| formula | symmetry | case | theory | remark | highest phonon wavenumber at q = 0 (without LO–TO splitting) [cm⁻¹] |
|---|---|---|---|---|---|
| CrVO4-type indium(III) phosphate | Cmcm, no. 63 | - | DFT-r2SCAN | without LO-TO splitting | 1110 |
| Bi1 Lu2 O8 P1 | C2, no. 5 | - | SevenNet-0 (machine-learned potential) | without LO-TO splitting | 914 |
| C1 N2 V1 W2 | C2, no. 5 | - | DFT-r2SCAN | without LO-TO splitting | 723 |
| Ca4 O1 S3 | Pmn21, no. 31 | - | DFT-r2SCAN | without LO-TO splitting | 380 |
| TaRh2B4 | Immm | +1.5% uniaxial strain along [001] | DFT-PBEsol | without LO-TO splitting | 730 |
| ordered Cd0.75Hg0.25Se0.25Te0.75 | R3m, no. 160 | - | DFT (LDA) | without LO-TO splitting | 175 |
| Be1 Pb1 S1 Se1 | R3m, no. 160 | - | PET-OMAD-S (machine-learned potential) | without LO-TO splitting | 580 |
| ordered In0.2Ga0.4Al0.4P | Imm2, no. 44 | - | PET-MAD-S 1.6 (machine-learned potential) | without LO-TO splitting | 455 |
| rocksaline MgMoN2 | - | +2% strain applied along the [0001] axis | DFT-PBEsol | without LO-TO splitting | 766 |
| CaZnSn | P63mc | at 1 GPa | DFT-r2SCAN | without LO-TO splitting | 230 |
| Ti3In | I4/mmm | -1% uniaxial strain along [001] | MACE-MPA-0 (machine-learned potential) | without LO-TO splitting | 191 |
| Au1 K3 O2 | Ibam, no. 72 | - | DFT-PBEsol | without LO-TO splitting | 497 |
| Mo1 O8 V2 | Cmm2, no. 35 | under biaxial strain of -2% in the (001) plane | DFT-PBEsol | without LO-TO splitting | 1016 |
| Ag1 Cu2 In1 Se4 | I-42m, no. 121 | - | DFT-PBEsol | without LO-TO splitting | 218 |
| Al1 As1 B1 Sb1 | Pmm2, no. 25 | under biaxial strain of -1% in the (001) plane | DFT-r2SCAN | without LO-TO splitting | 574 |
| Al3 Nb1 Ni2 | P4/mmm, no. 123 | - | GAM | without LO-TO splitting | 361 |
| Co1 Fe2 Ni1 Pt2 | P4mm, no. 99 | - | DFT-PBEsol | without LO-TO splitting | 272 |
| Mo3 Ni2 V3 | R32, no. 155 | - | PET-OMat-S (machine-learned potential) | without LO-TO splitting | 304 |
| wurtzite magnesium selenide | P63mc, no. 186 | +2.25% strain applied along the [1-100] axis | DFT-r2SCAN | without LO-TO splitting | 296 |
| BaAg2Se2 | P-3m1 | - | PET-OMAD-S (machine-learned potential) | without LO-TO splitting | 162 |
| Y2In2GaN5 | R-3m | - | CHGNet 0.3.0 (machine-learned potential) | without LO-TO splitting | 507 |
| Cs1 In1 O4 Rb1 Sc1 | P2/m, no. 10 | at the lattice parameters of CsRbTlInO4 | r²SCAN+D3(BJ) | without LO-TO splitting | 475 |
| Be1 S3 Te3 Zn5 | P3m1, no. 156 | - | PET-OMAD-S (machine-learned potential) | without LO-TO splitting | 560 |
| Ga4AlAs3Sb2 | R3m | +2.4% biaxial strain in the (10-10) plane | PET-OMAD-S+D3(BJ) (machine-learned potential) | without LO-TO splitting | 350 |
| Au2 Mo1 Pt2 | P-3m1, no. 164 | +1% strain applied along the [1-100] axis | DFT-PBEsol | without LO-TO splitting | 232 |
| CoS (cobalt monosulfide) | F-43m, no. 216 | - | WC | without LO-TO splitting | 420 |
| Cd2 Hf1 Zn3 | P4/mmm, no. 123 | - | PET-OMAD-S (machine-learned potential) | without LO-TO splitting | 169 |
| Ba1 Mg1 O6 Sr1 W1 | F-43m, no. 216 | under 7.5 GPa | DFT-PBEsol | without LO-TO splitting | 874 |
| ordered Ba0.5Ca0.5Se | P63/mmc, no. 194 | at the lattice parameters of BaCaS2 | MACE-MPA-0+D3(BJ) (machine-learned potential) | without LO-TO splitting | 251 |
| Ag4SSe | P4mm | - | BLYP | doubtful: it relaxed to a cell whose proportions differ from the given one's by over 8%; without LO-TO splitting | 268 |
| Cu2 Ga1 S4 Sc1 | I-42m, no. 121 | at the lattice parameters of Cu2GaAlS4 | DFT-r2SCAN | without LO-TO splitting | 413 |
| Ag2 Mg1 Pt3 | P-3m1, no. 164 | - | DFT-r2SCAN | without LO-TO splitting | 263 |